[HSE12] Ca2VIr3 (P6_3/mmc), (10-10) surface plane, 14.2 Å slab: E_vac − E_F = 3.09 eV
[r²SCAN+D3(BJ)-ATM] AsP, point defect Ge_As in a sheet, x_Ge = 25% (remark: doubtful): E_vac − E_F = 5.17 eV
[SG4] MgY2 (Cmcm), (001) surface, 13.5 Å film: E_vac − E_F = 3.38 eV
[DFT (LDA)] LaBi3 (I4/mmm), (100) surface plane, 7.1 Å slab: E_vac − E_F = 4.11 eV
[DFT-r2SCAN] Mg3PtPd2 (P4/mmm), (101) surface plane, 11.5 Å slab: E_vac − E_F = 3.66 eV
[DFT-r2SCAN] NbMo2 (I4/mmm), (110) surface plane, 6.7 Å slab: E_vac − E_F = 4.63 eV
[DFT-HSE06] MgHf2S4 (C2/m), (001) surface plane, 11.0 Å slab: E_vac − E_F = 4.77 eV
[rVV10] Ta2Se (P4/nmm), two-dimensional crystal, layer count 3: E_vac − E_F = 3.82 eV
[DFT-PBEsol] Hf2Sn, (001) slab, around 14 Å in thickness: E_vac − E_F = 3.96 eV
[DFT-PBEsol] FeIr2Ni (I-4m2), (100) surface plane, 5.5 Å slab: E_vac − E_F = 5.19 eV
[DFT (LDA)] Ca2Ir2In (P4/mbm), (100) surface, 13.7 Å film: E_vac − E_F = 2.46 eV
[HSEsol] ordered Ta0.75Nb0.25P (Imm2), (100) surface plane, 4.9 Å slab: E_vac − E_F = 4.47 eV
[DFT-r2SCAN] Y2IrNi (Amm2), (010) surface plane, 3.9 Å slab: E_vac − E_F = 2.87 eV
[r²SCAN+SOC] TiMo2NbC4 (C2/m), (010) surface, 4.6 Å film: E_vac − E_F = 4.10 eV
[DFT-r2SCAN] BaRuIrGe2 (I-4m2), (100) surface plane, 17.1 Å slab: E_vac − E_F = 3.76 eV
[HISS] SrCaAuAg, (110) film, about 8 Å thick, with Zn for the outermost Ag: E_vac − E_F = 2.74 eV
[N12] Sr2In3Bi2 (C2/m), (110) surface plane, 9.5 Å slab: E_vac − E_F = 2.87 eV
[r²SCAN+D3(BJ)] ZrV2SnSe8 (C2), two-dimensional crystal, 1L nanosheet: E_vac − E_F = 5.87 eV
[DFT-HSE06] CaNi2SiAs (I4mm), (100) surface plane, 4.0 Å slab: E_vac − E_F = 4.06 eV
[r²SCAN+rVV10] V5Mo (C2/m), (100) surface plane, 11.0 Å slab: E_vac − E_F = 3.99 eV
[DFT-r2SCAN] Y2Rh2Au (P4/mbm), (100) surface plane, 10.7 Å slab: E_vac − E_F = 3.16 eV
[DFT-r2SCAN] SrZrPt2 (P4/mmm), (110) surface plane, 9.6 Å slab: E_vac − E_F = 2.95 eV
[DFT-r2SCAN] Ac2Cu2O5 (C2/m), (100) surface plane, 12.7 Å slab: E_vac − E_F = 4.01 eV
[r²SCAN+SOC] WMoGe2Si2 (Amm2), (010) surface, 9.2 Å film: E_vac − E_F = 4.33 eV
[DFT (LDA)] Sc2GeSe (R-3m), (10-10) surface plane, 6.6 Å slab: E_vac − E_F = 4.02 eV
[DFT (LDA)] Ni3Ge (I4/mmm), (100) surface plane, 7.2 Å slab: E_vac − E_F = 4.90 eV
[HSEsol] AgNiO2, (001) slab, thickness ≈ 7 Å, indices referred to the ordered cell, Cu substituted for the outermost Ag (remark: doubtful: this k-mesh is coarse for a metal): E_vac − E_F = 5.61 eV
[r²SCAN+D3(BJ)-ATM] Pd6Zn2B (Fm-3m), (111) surface, 18.3 Å film: E_vac − E_F = 4.74 eV
[HSEsol] Rh5Al, (101) slab, thickness ≈ 11 Å, indexed as {331} in the underlying cubic cell, Cu substituted for the outermost Rh: E_vac − E_F = 4.57 eV
[rev-vdW-DF2] YAl (Cmcm), (001) surface plane, 4.4 Å slab: E_vac − E_F = 3.55 eV
[DFT-HSE06] Sr3Au4Cu2 (C2/m), (001) surface plane, 8.4 Å slab: E_vac − E_F = 3.05 eV
[DFT-HSE06] Ti3Ir2NiIn2Al (Amm2), (010) surface, 12.6 Å film: E_vac − E_F = 4.34 eV